At the HSE06 (VASP, on relaxed structures) level, the B diffusion step in the +1 charge state at a thick rough interface between Si(001) and SiO2 (model C, -2.0% strain, O→Si⁴⁺→O pathway around site 25, Si-O-Si 136° and 142°) shows an energy change in the hop of -0.545 eV and a migration barrier of 2.86 eV. At the PET-MAD (a learned potential) level, C hopping along O-Si⁴⁺-O in amorphous SiO2 with an oxygen vacancy (around 63: Si-O-Si 127° and 147°) at +5.0% strain shows an energy change in the hop of -1.84 eV and a migration barrier of 1.35 eV. According to HSE, the Ge diffusion step along the Si¹⁺–Se–Si⁴⁺ linkage (Se-for-O substitution) at the interface between Si(110) and SiO2 (model A, +4.0% strain, crossing site 28, Si–O–Si angle of 150°) has an energy change in the hop of -0.095 eV and a migration barrier of 0.77 eV. According to HSE06 (VASP, on a learned potential's structure), Sb migration along Si²⁺–Si³⁺–O at the Si(001)/SiO2 interface (model B, entry 6, Si–Si bond length 2.32 Å, Si–O–Si bond angle 137°) has an energy change in the hop of 0.254 eV and a migration barrier of 0.254 eV. According to HSE06 (VASP, on relaxed structures), the O-Si⁴⁺-O pathway for silicon migration around site 32 in glassy SiO2 strained by +2.0% (model E, θ(Si-O-Si) = 120° and 133°) has an energy change in the hop of 0.334 eV and a migration barrier of 1.21 eV. According to PET-MAD (a learned potential), O hopping along O-Si⁴⁺-O in amorphous SiO2, model A (around 125: Si-O-Si 156° and 133°) has an energy change in the hop of -0.344 eV and a migration barrier of 1.59 eV. According to PET-MAD (a learned potential), O hopping along NH(for O)-Si⁴⁺-CH2(for O) in amorphous SiO2, model B (around 1: Si-O-Si 117° and 130°) at -2.1% strain has an energy change in the hop of -2.25 eV and a migration barrier of 1.76 eV. At the PET-MAD (a learned potential) level, Li hopping along Si⁰-Si²⁺-O at a Si(001)/SiO2 interface, model A (entry 20: Si-Si 2.36 Å, Si-O-Si 139°) at +4.0% strain with charge +1 shows an energy change in the hop of -0.831 eV and a migration barrier of 0.143 eV. At the PET-MAD (a learned potential) level, H hopping along Si⁰-Si³⁺-CH2(for O) at a Si(110)/SiO2 interface, model H (entry 52: Si-Si 2.31 Å, Si-O-Si 146°) shows an energy change in the hop of 0.367 eV and a migration barrier of 1.45 eV. According to PET-MAD (a learned potential), the Si⁴⁺–O–Si⁴⁺ diffusion path of nitrogen across site 1 (Si–O–Si = 119°) in a-SiO2 structure A has an energy change in the hop of 0.0618 eV and a migration barrier of 0.662 eV. According to PET-MAD (a learned potential), S hopping along Sn(for Si²⁺)-Se(for O)-Ge(for Si⁴⁺) at a Si(111)/SiO2 interface, model C (across 31: Si-O-Si 144°) has an energy change in the hop of -0.592 eV and a migration barrier of 0.344 eV. At the PET-MAD (a learned potential) level, the Tl jump along O-Al-O, with Al replacing Si⁴⁺, at the model C Si(110)/SiO2 interface (around site 9, ∠Si-O-Si = 133° and 155°) shows an energy change in the hop of 4.74 eV and a migration barrier of 5.17 eV. According to HSE, S hopping along Si⁰-Si²⁺-O at a Si(001)/SiO2 interface, model A (entry 55: Si-Si 2.37 Å, Si-O-Si 148°) has an energy change in the hop of 2.69 eV and a migration barrier of 3.95 eV. According to PET-MAD (a learned potential), Zn hopping along O-Si⁴⁺-O at a Si(110)/SiO2 interface, model B (around 23: Si-O-Si 139° and 128°) has an energy change in the hop of -0.910 eV and a migration barrier of 0 eV. According to HSE06 (CP2K, on relaxed structures), germanium diffusion via O–Si⁴⁺–O around site 20 in the -5.0%-strained SiO2/Si(110) interface model D (∠Si–O–Si = 140° and 144°) has an energy change in the hop of -0.654 eV and a migration barrier of 0.716 eV. According to PET-MAD (a learned potential), Ga hopping along S(for O)-Sc(for Si⁴⁺)-O at a Si(110)/SiO2 interface, model C (around 1: Si-O-Si 123° and 144°) has an energy change in the hop of -0.347 eV and a migration barrier of 0.691 eV. At the PET-MAD (a learned potential) level, Si hopping along C(for Si³⁺)-O-Si⁴⁺ at a Si(001)/SiO2 interface, model B (across 1: Si-O-Si 123°) at -3.0% strain shows an energy change in the hop of 1.65 eV and a migration barrier of 2.59 eV. According to PET-MAD (a learned potential), N migration along Si²⁺-B-Si⁴⁺ (B substituting for O) at the Si(001)/SiO2 interface under +5.0% strain (model B, across site 32, Si-O-Si angle 168°) has an energy change in the hop of -0.325 eV and a migration barrier of 2.78 eV. At the PET-MAD (a learned potential) level, the As diffusion step at the model B Si(001)–SiO2 boundary (pathway Si3+–Si3+–O, entry 2, r(Si–Si) = 2.26 Å, θ(Si–O–Si) = 125°) shows an energy change in the hop of -0.0341 eV and a migration barrier of 0.16 eV. According to PET-MAD (a learned potential), the O hop in model A, entry 70 (Si(111)/SiO2 interface, path Si(0)-Si(+2)-SiH2 with SiH2 replacing O, r(Si-Si) = 2.31 Å, θ(Si-O-Si) = 148°) has an energy change in the hop of -0.761 eV and a migration barrier of 0.715 eV. At the r2SCAN (VASP, on a learned potential's structure) level, C migration along the NH–Si⁴⁺–NH path (each NH replacing O) at the Si(001)/SiO2 interface under -3.0% strain (model A, around site 4, Si–O–Si angles of 126° and 162°) shows an energy change in the hop of 1.97 eV and a migration barrier of 3.64 eV. At the r2SCAN (VASP, on a learned potential's structure) level, Cu in charge state +1 migrating along O-Si⁴⁺-O in amorphous SiO2 (model B, around site 55, Si-O-Si angles 130° and 135°) shows an energy change in the hop of 0.626 eV and a migration barrier of 0.841 eV. At the HSE level, N hopping along O-Si⁴⁺-NH(for O) in amorphous SiO2, model C (around 33: Si-O-Si 126° and 155°) shows an energy change in the hop of -1.30 eV and a migration barrier of 2.05 eV. According to HSE, Ge hopping along Si⁰-C(for Si¹⁺)-CH2(for O) at a Si(110)/SiO2 interface, model A (entry 46: Si-Si 2.36 Å, Si-O-Si 146°) at +0.2% strain has an energy change in the hop of -0.526 eV and a migration barrier of 1.96 eV.